First-principles data

At the r2SCAN on r2SCAN+rVV10 geometries level, a free-standing (010) slab of polar orthorhombic (Pca21) ZrO$_{2}$ with 6 cation layers (P along c, 2×1 supercell, clean faces, 1 Ge_Zr per 54 Å² cell, dopants in the subsurface cation layer) (remark: not checked against measurements) shows a solution energy (taking up rutile GeO2 and giving off monoclinic ZrO2) of -0.094 eV per Ge and a change on doping in the vacuum-level step (face near the dopants minus far face) of -0.28 eV.
According to r2SCAN+rVV10, a free-standing TiO$_{2}$(110) thin film (rutile, P42/mnm, 6 cation layers) (2x1 cell, bare film, Ge-doped at 1 Ti sites, cell area 38 Å², dopants at the surface cation sites) (remark: not checked against measurements) has a solution energy (taking up rutile GeO2 and giving off rutile TiO2) of 0.255 eV per Ge and a change on doping in the vacuum-level step (face near the dopants minus far face) of 0.02 eV.
According to r2SCAN on r2SCAN+rVV10 geometries, a free-standing (001) film of 6 cation layers cut from antipolar orthorhombic (Pbca) Hf0.5Zr0.5O2 (indexed on a 10.0 × 5.2 × 5.1 Å cell, Hf and Zr in alternate planes, bare, doped with 1 Ge for Hf per 53 Å² cell, dopants in the middle layers) (remark: not checked against measurements) has a solution energy (taking up rutile GeO2 and giving off monoclinic HfO2) of 1.056 eV per Ge and a magnitude of the change on doping in the vacuum-level step of 0.11 eV.